Calculated properties

According to r²SCAN, CdAsP [I212121] (temperature: 300) has a lattice thermal conductivity in its best direction at 300 K by the Boltzmann equation in r2SCAN of 5.58 W/(m K), a mean lattice thermal conductivity with one isotope of each element at 300 K by the Boltzmann equation in r2SCAN of 4.26 W/(m K), a share of the heat-carrying phonons' scattering that is by four-phonon collisions at 300 K by the Boltzmann equation in r2SCAN of 7.6 %, a free path beyond which half of the heat is carried at 300 K by the Boltzmann equation in r2SCAN of 71.0 nm, a lattice thermal conductivity along a at 300 K by the Boltzmann equation in r2SCAN of 3.14 W/(m K) and a lattice thermal conductivity along b at 300 K by the Boltzmann equation in r2SCAN of 3.94 W/(m K). According to r2SCAN+D4, BiScTe3 [C2/c] (temperature: 300) has a lattice thermal conductivity in its best direction at 300 K by the Boltzmann equation in r2SCAN of 1.65 W/(m K), a mean lattice thermal conductivity with one isotope of each element at 300 K by the Boltzmann equation in r2SCAN of 1.06 W/(m K), a share of the heat-carrying phonons' scattering that is by four-phonon collisions at 300 K by the Boltzmann equation in r2SCAN of 10.1 %, a free path beyond which half of the heat is carried at 300 K by the Boltzmann equation in r2SCAN of 21.8 nm, a lattice thermal conductivity along a at 300 K by the Boltzmann equation in r2SCAN of 0.59 W/(m K) and a lattice thermal conductivity along b at 300 K by the Boltzmann equation in r2SCAN of 1.65 W/(m K). At the r²SCAN level, PaCoPb [F-43m] (temperature: 300) shows a lattice thermal conductivity in its best direction at 300 K by the Boltzmann equation in r2SCAN of 9.34 W/(m K), a mean lattice thermal conductivity with one isotope of each element at 300 K by the Boltzmann equation in r2SCAN of 9.34 W/(m K), a share of the heat-carrying phonons' scattering that is by four-phonon collisions at 300 K by the Boltzmann equation in r2SCAN of 4.0 %, a free path beyond which half of the heat is carried at 300 K by the Boltzmann equation in r2SCAN of 21.2 nm, a lattice thermal conductivity along a at 300 K by the Boltzmann equation in r2SCAN of 9.34 W/(m K) and a lattice thermal conductivity along b at 300 K by the Boltzmann equation in r2SCAN of 9.34 W/(m K). At the r²SCAN level, Ca4HoO(BO3)3 [Cm] shows a lattice thermal conductivity in its best direction at 300 K by the Boltzmann equation in r2SCAN of 2.02 W/(m K). According to r²SCAN, Mg5ZnSb4 [I2_12_12_1] has a lattice thermal conductivity in its best direction at 300 K by the Boltzmann equation in r2SCAN of 1.82 W/(m K). According to r²SCAN, Al4GeO8 [C2/m] has a lattice thermal conductivity in its best direction at 300 K by the Boltzmann equation in r2SCAN of 41.28 W/(m K). At the r²SCAN level, MgAl2SiAs4 [I-42m] (temperature: 300) shows a lattice thermal conductivity in its best direction at 300 K by the Boltzmann equation in r2SCAN of 37.19 W/(m K), a mean lattice thermal conductivity with one isotope of each element at 300 K by the Boltzmann equation in r2SCAN of 37.08 W/(m K), a share of the heat-carrying phonons' scattering that is by four-phonon collisions at 300 K by the Boltzmann equation in r2SCAN of 11.1 %, a free path beyond which half of the heat is carried at 300 K by the Boltzmann equation in r2SCAN of 354.6 nm, a lattice thermal conductivity along a at 300 K by the Boltzmann equation in r2SCAN of 36.62 W/(m K) and a lattice thermal conductivity along b at 300 K by the Boltzmann equation in r2SCAN of 36.62 W/(m K). At the r²SCAN level, Mg3Ta6O11 [P-3m1] (temperature: 300) shows a lattice thermal conductivity in its best direction at 300 K by the Boltzmann equation in r2SCAN of 19.12 W/(m K), a mean lattice thermal conductivity with one isotope of each element at 300 K by the Boltzmann equation in r2SCAN of 17.55 W/(m K), a share of the heat-carrying phonons' scattering that is by four-phonon collisions at 300 K by the Boltzmann equation in r2SCAN of 1.5 %, a free path beyond which half of the heat is carried at 300 K by the Boltzmann equation in r2SCAN of 148.5 nm, a lattice thermal conductivity along a at 300 K by the Boltzmann equation in r2SCAN of 19.12 W/(m K) and a lattice thermal conductivity along b at 300 K by the Boltzmann equation in r2SCAN of 19.12 W/(m K). According to r²SCAN, Ac2O3 [C2/m] (temperature: 300) has a lattice thermal conductivity in its best direction at 300 K by the Boltzmann equation in r2SCAN of 1.99 W/(m K), a mean lattice thermal conductivity with one isotope of each element at 300 K by the Boltzmann equation in r2SCAN of 1.62 W/(m K), a share of the heat-carrying phonons' scattering that is by four-phonon collisions at 300 K by the Boltzmann equation in r2SCAN of 21.1 %, a free path beyond which half of the heat is carried at 300 K by the Boltzmann equation in r2SCAN of 6.9 nm, a lattice thermal conductivity along a at 300 K by the Boltzmann equation in r2SCAN of 1.31 W/(m K) and a lattice thermal conductivity along b at 300 K by the Boltzmann equation in r2SCAN of 1.99 W/(m K). At the r²SCAN level, Au2SiO3 [Cmcm] (temperature: 300) shows a lattice thermal conductivity in its best direction at 300 K by the Boltzmann equation in r2SCAN of 10.20 W/(m K), a mean lattice thermal conductivity with one isotope of each element at 300 K by the Boltzmann equation in r2SCAN of 5.17 W/(m K), a share of the heat-carrying phonons' scattering that is by four-phonon collisions at 300 K by the Boltzmann equation in r2SCAN of 16.1 %, a free path beyond which half of the heat is carried at 300 K by the Boltzmann equation in r2SCAN of 9.9 nm, a lattice thermal conductivity along a at 300 K by the Boltzmann equation in r2SCAN of 1.89 W/(m K) and a lattice thermal conductivity along b at 300 K by the Boltzmann equation in r2SCAN of 3.35 W/(m K). At the r2SCAN+rVV10 level, ZnSb2 [Pna2_1] shows a lattice thermal conductivity in its best direction at 300 K by the Boltzmann equation in r2SCAN of 7.66 W/(m K). At the r²SCAN level, GaAlF6 [R-3] (temperature: 300, grain: 20) shows a lattice thermal conductivity in its best direction at 300 K by the Boltzmann equation in r2SCAN of 15.27 W/(m K), a mean lattice thermal conductivity with one isotope of each element at 300 K by the Boltzmann equation in r2SCAN of 12.42 W/(m K), a share of the heat-carrying phonons' scattering that is by four-phonon collisions at 300 K by the Boltzmann equation in r2SCAN of 6.9 %, a free path beyond which half of the heat is carried at 300 K by the Boltzmann equation in r2SCAN of 24.1 nm, a lattice thermal conductivity along a at 300 K by the Boltzmann equation in r2SCAN of 10.96 W/(m K) and a lattice thermal conductivity along b at 300 K by the Boltzmann equation in r2SCAN of 10.96 W/(m K). At the r²SCAN level, TlCu3S2 [P-3m1] (temperature: 300) shows a lattice thermal conductivity in its best direction at 300 K by the Boltzmann equation in r2SCAN of 1.03 W/(m K), a mean lattice thermal conductivity with one isotope of each element at 300 K by the Boltzmann equation in r2SCAN of 0.84 W/(m K), a share of the heat-carrying phonons' scattering that is by four-phonon collisions at 300 K by the Boltzmann equation in r2SCAN of 26.6 %, a free path beyond which half of the heat is carried at 300 K by the Boltzmann equation in r2SCAN of 2.8 nm, a lattice thermal conductivity along a at 300 K by the Boltzmann equation in r2SCAN of 1.03 W/(m K) and a lattice thermal conductivity along b at 300 K by the Boltzmann equation in r2SCAN of 1.03 W/(m K). At the r²SCAN level, K2LiVO4 [C2/m] shows a lattice thermal conductivity in its best direction at 300 K by the Boltzmann equation in r2SCAN of 1.32 W/(m K). At the r2SCAN+rVV10 level, BiGeTe3 [P-31m] (temperature: 300) shows a lattice thermal conductivity in its best direction at 300 K by the Boltzmann equation in r2SCAN of 2.84 W/(m K), a mean lattice thermal conductivity with one isotope of each element at 300 K by the Boltzmann equation in r2SCAN of 2.22 W/(m K), a share of the heat-carrying phonons' scattering that is by four-phonon collisions at 300 K by the Boltzmann equation in r2SCAN of 8.5 %, a free path beyond which half of the heat is carried at 300 K by the Boltzmann equation in r2SCAN of 53.7 nm, a lattice thermal conductivity along a at 300 K by the Boltzmann equation in r2SCAN of 2.84 W/(m K) and a lattice thermal conductivity along b at 300 K by the Boltzmann equation in r2SCAN of 2.84 W/(m K). According to r2SCAN+rVV10, Al4SbAs3 [P-43m] has a lattice thermal conductivity in its best direction at 300 K by the Boltzmann equation in r2SCAN of 52.69 W/(m K).